{"formula": "GeSi2", "sg": "P3m1", "case": "Ga substituting for Si (next to 3 Ge and 1 Si), 1 in 16", "xc": "PET-OMat-S (machine-learned potential)", "substitution energy [eV]": 0.33}
{"formula": "tetragonal Ni2CaP2", "sg": "I4/mmm, tetragonal", "case": "neutral Ni-site vacancy, calculated in a cell of 25 atoms", "xc": "DFT-PBEsol", "density of states within about 0.4 eV of the Fermi level [states/eV per atom]": 0.472}
{"formula": "trigonal HfCu2P2", "sg": "P-3m1, trigonal", "case": "neutral Cu self-interstitial, supercell size: 30 atoms, reference: pure elements", "xc": "DFT (r2SCAN)", "formation energy [eV]": 1.42}
{"formula": "tetragonal Ag3Ni", "sg": "P4/mmm, tetragonal", "case": "(110) face, slab thickness = 4.0 Å", "xc": "DFT-PBE", "remark": "doubtful", "density of states within about 0.2 eV of the Fermi level [states/eV per atom]": 1.075}
{"formula": "Li2SO", "sg": "P63mc", "xc": "DFT-PBEsol", "remark": "doubtful: the cell and its end members may not have kept one structure", "energy of mixing from LiO and LiS in the P63/mmc structure [meV/atom]": 65.72}
{"formula": "GeSi3O8", "sg": "C2/m", "case": "neutral Si vacancy (site 2 of 2), 36-atom cell", "xc": "DFT-PBE", "remark": "doubtful: the moment doesn't fit the electron count, so bands are partly filled on this k-mesh", "computed widest gap near the Fermi level [eV]": 3.476, "computed gap between filled and empty levels [eV]": 0.000}
{"formula": "VTaC2", "sg": "R-3m", "case": "Ti substituting for Ta, 1 in 7", "xc": "DFT (r2SCAN)", "remark": "doubtful: it includes the strain energy of another functional's geometry", "substitution energy [eV]": -0.98}
{"formula": "Sm-type Li", "case": "neutral Li vacancy (site 1 of 2), supercell size: 48 atoms, reference: pure elements", "xc": "DFT-PBEsol", "formation energy [eV]": 0.66}
{"formula": "Sc3AlN4", "sg": "R-3m", "case": "(11-20) surface, 6.2 Å film", "xc": "DFT (r2SCAN)", "electron affinity [eV]": 2.30}
{"formula": "cubic Ni4CdZnO8", "sg": "F-43m, cubic", "xc": "DFT-PBEsol", "volume [Å³ per atom]": 10.2}
{"formula": "orthorhombic ZnSiO3", "sg": "Imm2, orthorhombic", "case": "P incorporated on the O sublattice (site 3 of 4), 1 in every 30 substituted", "xc": "DFT (r2SCAN)", "net spin moment of the cell [μB]": 1, "largest spin moment on one atom [μB]": 0.292}
{"formula": "MoWTaS6", "case": "P incorporated on the S sublattice (next to 1 Ta and 2 W) in a sheet, 1 in every 30 substituted", "xc": "DFT (r2SCAN)", "work function [eV]": 5.94}
{"formula": "hexagonal MoZrN2", "sg": "P-6m2, hexagonal", "case": "neutral Mo-on-Zr antisite, calculated in a cell of 36 atoms", "xc": "DFT-PBEsol", "mean outward shift of the defect site's first shell of neighbours [Å]": -0.047, "largest shift of a host atom [Å]": 0.052}
{"formula": "trigonal AlInAs2", "sg": "P-3m1, trigonal", "case": "Sn incorporated on the As sublattice, 25% Sn-doped", "xc": "DFT (r2SCAN)", "lattice constant a [Å]": 3.851, "lattice constant c [Å]": 6.946, "mean distance from the doped site to its 6 nearest neighbours [Å]": 3.117, "change in volume per atom [%]": 7.696}
{"formula": "monoclinic HgP4", "sg": "P21/c, monoclinic", "case": "Se incorporated on the P sublattice (next to 2 P), 1 in every 24 substituted", "xc": "DFT-PBEsol", "remark": "doubtful: it relaxed to a cell whose proportions differ from the given one's by over 8%", "substitution energy [eV]": 0.59}
{"formula": "trigonal ZnHgSeTe", "sg": "P3m1, trigonal", "case": "(11-20) face, slab thickness = 8.6 Å", "xc": "DFT (r2SCAN)", "mean distance to the nearest neighbour [Å]": 2.514, "distance between the film's outermost nuclei [Å]": 6.881, "shortest distance between two atoms [Å]": 2.374}
{"formula": "MgZnSc4Se8", "sg": "F-43m", "xc": "DFT-PBEsol", "mean electron effective mass [electron masses]": 0.25}
{"formula": "CdBr2", "case": "sheet", "xc": "DFT-PBEsol", "mean in-plane Young's modulus of the sheet [N/m]": 25.37}
{"formula": "monoclinic Al3GaIn2P6", "sg": "Cm, monoclinic", "case": "neutral Al-site vacancy (site 2 of 2), supercell size: 36 atoms, reference: pure elements", "xc": "DFT-PBEsol", "remark": "doubtful: it includes the strain energy of another functional's geometry", "formation energy [eV]": 4.97}
{"formula": "monoclinic WP2", "case": "neutral P-site vacancy (8-fold site), supercell of 36 atoms, under phosphorus-rich conditions", "xc": "optB88-vdW", "remark": "doubtful: it includes the strain energy of another functional's geometry", "formation energy [eV]": 1.93}
{"formula": "trigonal Al6P5N", "sg": "P31m, trigonal", "xc": "PBEsol+D3", "computed band gap [eV]": 1.44}
{"formula": "triclinic SnSi2S3O3", "sg": "P1, triclinic", "xc": "PBE+D3", "energy of mixing from SnSi2O6 and SnSi2S6 in the C2 structure [meV/atom]": 49.96}
{"formula": "orthorhombic Ga3AlAs2P2", "sg": "Cmm2, orthorhombic", "xc": "DFT-PBEsol", "highest zone-centre vibration of the computed cell [cm⁻¹]": 416.6, "energy of mixing from AlGa3P4 and AlGa3As4 in the P-43m structure [meV/atom]": 7.880}
{"formula": "Fe2O3", "sg": "R-3c", "xc": "PBE+U", "largest spin moment on one atom [μB]": 4.174, "expt.": "ordered moment 4.9 μB (α, for Fe, 4.2 K)"}